Fe3 O12 Sm4 Ti1 in P-1, no. 2 was studied in hybrid DFT (HSE06), where its volume equals 11.7 Å³/atom. Within DFT (r2SCAN), Ba5 S15 Ta4 in C2/c, no. 15 is found to have a volume of 24.9 Å³/atom. Al1 Cl7 K1 P1 in R3, no. 146 was studied in DFT (PBE), where its energy of formation equals -1.35 eV/atom. Within hybrid DFT (HSE06), As1 Li1 Mn1 in P4/nmm, no. 129 is found to have a calculated band gap of 1.49 eV.